DFT results

Pt₂Si₃ (101̄0) [P6₃/mmc]/AgCl (100) [Fm3̄m] interface by r2SCAN+rVV10 (remark: this method failed a lab check: work of separation) → work of separation 1.26 J/m²
P4/nmm ZrSiS(001) on P6/mmm TaB2(10-12) by r2SCAN+rVV10 → work of separation 1.59 J/m², shortest distance across 2.38 Å, contact potential 0.65 eV
Ni(111) on W2C(101) (ζ-Fe2N structure) by r2SCAN+rVV10 (remark: this method failed its lab check) → work of separation 4.37 J/m², work of adhesion (at most twice the metal's surface energy) 4.37 J/m², contact angle 40 degrees
La (0001) [P6₃/mmc]/ZnSnF₆ (011̄2) [R3̄] interface by r2SCAN+rVV10 (remark: this method failed a lab check: work of separation) → work of separation 6.61 J/m²
CuAu(101) on Ta-ended TaB2(0001) (aluminium diboride structure) by r2SCAN+rVV10 → work of separation 4.09 J/m², work of adhesion (at most twice the metal's surface energy) 2.81 J/m², contact angle 0 degrees, spacing 2.17 Å
HfZrO₄ (001) [P1̄] [baddeleyite (001)]/Cu₂ZnGeS₄ (001) [I4̄2m] interface by r2SCAN+rVV10 → work of separation 1.11 J/m², shortest distance across 1.97 Å, interface dipole -0.17 eV
Ni₅Ge₃ (001) [C2]/AlP (110) [F4̄3m] interface by r2SCAN+rVV10 (remark: this method failed a lab check: work of separation) → work of separation 2.05 J/m²
Te (101̄0) [P3₁21]/MgSiAs₂ (001) [I4̄2d] interface by r2SCAN+rVV10 → work of separation 0.80 J/m², shortest distance across 2.50 Å, interface dipole -0.38 eV
TiAlN₂ (001) [P4/mmm] [rock salt (100)]/Ca₂PI (101̄4) [R3̄m] interface by r2SCAN+rVV10 (remark: this method failed a lab check: work of separation) → work of separation 0.89 J/m²
LaNi₂ (110) [Fd3̄m]/PtGe₂ (110) [Pnnm] interface by r2SCAN+rVV10 → work of separation 2.81 J/m², shortest distance across 2.32 Å, contact potential -1.63 eV
NaI (100) [Fm3̄m]/LiZnN (100) [F4̄3m] interface by r2SCAN+rVV10 → work of separation 0.18 J/m², shortest distance across 2.43 Å, interface dipole -0.09 eV
Sb₂Te (0001) [P3̄m1]/Cu (111) [Fm3̄m] interface by r2SCAN+rVV10 → work of separation 1.39 J/m², shortest distance across 2.67 Å, contact potential -0.51 eV
film of W (110) on CaF₂ (111) by r2SCAN+rVV10 (remark: this method failed a lab check: a work of adhesion's change between two substrates) → work of separation 0.60 J/m², work of adhesion (at most twice the metal's surface energy) 0.60 J/m², contact angle 148 degrees
AlGaAs₂ (100) [P4̄m2] [zincblende (110)]/Pb₂O₃ (100) [P2₁/c] interface by r2SCAN+rVV10 → work of separation 1.40 J/m², shortest distance across 1.76 Å, interface dipole 0.91 eV
Pmc21 AlInN2(010) [wurtzite (10-10)] on Pbcm TlF(100) by r2SCAN+rVV10 → work of separation 0.57 J/m², shortest distance across 2.77 Å, interface dipole 0.73 eV
InGaP₂ (100) [P4̄m2] [zincblende (110)]/Li₂CN₂ (101) [I4/mmm] interface by r2SCAN+rVV10 → work of separation 0.41 J/m², shortest distance across 2.39 Å, interface dipole 1.46 eV
Cs₂SnCl₆ (110) [Fm3̄m]/Lu₂WO₆ (001) [P2/c] interface by r2SCAN+rVV10 → work of separation 0.52 J/m², shortest distance across 2.64 Å, interface dipole -0.98 eV
P42/mnm SnO2(100) on P-3m1 CaZn2P2(10-11) by r2SCAN+rVV10 → work of separation 0.77 J/m², shortest distance across 2.10 Å, interface dipole 1.74 eV
P6/mmm SrAg5(10-10) on Pnma GeS(100) by r2SCAN+rVV10 (remark: this method failed a lab check: work of separation) → work of separation 0.93 J/m²
TiO (201̄) [C2/m]/CuAlTe₂ (110) [I4̄2d] interface by r2SCAN+rVV10 (remark: this method failed a lab check: work of separation) → work of separation 1.19 J/m²
TaNi₂ (110) [I4/mmm]/Rh (111) [Fm3̄m] interface by r2SCAN+rVV10 → work of separation 5.84 J/m², shortest distance across 2.56 Å, contact potential -0.44 eV
W₅Si₃ (100) [I4/mcm]/Mo (100) [Im3̄m] interface by r2SCAN+rVV10 → work of separation 3.87 J/m², shortest distance across 2.44 Å, contact potential 0.44 eV
InF₃ (101̄4) [R3̄c]/Y₂O₃ (110) [Ia3̄] interface by r2SCAN+rVV10 → work of separation 2.65 J/m², shortest distance across 2.08 Å, interface dipole 3.37 eV
MnPt (101) [P4/mmm]/MgTi₂O₅ (110) [Cmcm] interface by r2SCAN+rVV10 (remark: this method failed a lab check: work of separation) → work of separation 1.02 J/m²